Calculated properties

With PBEsol+D3, we obtain for a sheet of InGaS2 (space group P-3m1) (2 layers) a reciprocal of the direction-averaged inverse hole effective mass of 5.958 m₀. With r²SCAN+D3(BJ), we obtain for a sheet of GeCrTe3 (space group R-3) (2 layers) a mean nearest-neighbour distance of 2.584 angstrom, a vertical distance between the top and bottom atoms of 10.41 angstrom and an average layer spacing d_avg of 6.949 angstrom. With PBEsol, we obtain for a neutral Cd vacancy in greenockite (cadmium monosulfide) (supercell of 36 atoms) (remark: doubtful: the moment doesn't fit the electron count, so bands are partly filled on this k-mesh) a total spin moment m_s of the cell of 1.247 Bohr magnetons and a maximum spin magnetic moment on a single atom of 0.136 Bohr magnetons. Calculations on a sheet of LiSbSe2 (space group P4/nmm) (1 layer) with HSE06 (remark: doubtful: the gap is so narrow that the bands may be crossed or inverted) yield a calculated band gap of 0.08 eV. With r2SCAN, we obtain for a neutral C interstitial in AgO (space group P42/mmc) (32-atom cell) a DOS within ~0.4 eV of E_F of 0.410 states/eV per atom. Calculations on Mg₂ZnO₃ (space group Immm, no. 71) with LDA yield a calculated band gap of 2.46 eV. With SevenNet-0 (machine-learned potential), we obtain for MgCdO₂ (space group P3m1, no. 156) (remark: doubtful: the cell and its end members may not have kept one structure) a ΔH_mix relative to CdO (P63mc) and MgO (P63mc) of 38.83 meV per atom. With LDA, we obtain for In₂Ga₃BN₆ (space group P6̄, no. 174) (remark: doubtful: it includes the strain energy of another functional's geometry) an enthalpy of formation of -0.08 eV per atom. Calculations on Ge replacing Si (next to 3 Co, 1 Ni and 1 Si) in HfCoNiSi₂ (space group C2/m, no. 12) (1 out of 12) with r2SCAN yield a substitution energy of 0.87 eV. With PBEsol, we obtain for NbGeCSi(112̄0) surface (space group P3m1, no. 156) (3.7 Å thick layer) a mean nearest-neighbour distance of 2.046 angstrom, a film thickness (nucleus to nucleus) of 2.932 angstrom and a shortest interatomic distance d_min of 1.879 angstrom. With PBE+D3(BJ), we obtain for a sheet of 3R-MoSSe (space group R3m) (2 layers) an energy of cleavage of 0.61 J m-2. With LDA, we obtain for the (100) surface of TiNiGe2 (space group Pmn21) (9.8 Å film) a vacuum work function of 4.35 eV. Calculations on a (100) slab of copper diselenide (CuSe₂) (space group Pnnm, no. 58) (7.6 Å thick layer) with PBE yield a surface energy per unit area of 0.39 J m-2. Calculations on a freestanding sheet of 2H-molybdenum(IV) telluride (space group P6₃/mmc, no. 194) (N = 3 layers) with LDA (remark: doubtful) yield a reciprocal of the direction-averaged inverse hole effective mass of 1.776 m₀. With r2SCAN, we obtain for N substituting for O (site 1 of 2) in Cs3TaO8 (space group I-42m) (1 in 16) a substitution energy of 2.60 eV. Calculations on the (010) surface of NiSb2 (space group Pnnm) (15.7 Å film) with PBEsol yield a vacuum work function of 4.51 eV.